First-principles data

With r²SCAN, we obtain for the (111) facet of Pd3Ag [Pm-3m, #221] a surface energy σ of 1.37 J m⁻².

Calculations on the (100) facet of Be4Sb2Te3 [P-4m2, #115] with r²SCAN yield a surface energy σ of 0.42 J m⁻².

With r²SCAN, we obtain for the (20-21) surface of Ca27SiC26Se9 [P3m1] (remark: may be polar) a surface energy σ of 0.85 J m⁻².

Calculations on the (112) facet of CrCoB [Pnma, #62] with r²SCAN yield a surface energy σ of 2.84 J m⁻².

With r2SCAN+rVV10, we obtain for the (010) facet of GdBi7MnGe7Te20 [Cm, #8] a surface energy σ of 0.50 J m⁻².

With r2SCAN+U, we obtain for the (110) facet of Cu3Ti2Ta2O12 [Pn-3, #201] (remark: may be polar) a surface energy σ of 1.40 J m⁻².

With r2SCAN+rVV10, we obtain for the (110) facet of GaAl2N3 [Cmc2_1, #36] a surface energy σ of 2.47 J m⁻².

Calculations on the (110) facet of TiGe2O6 [C2/c, #15] with GGA-PBEsol yield a surface energy σ of 0.57 J m⁻².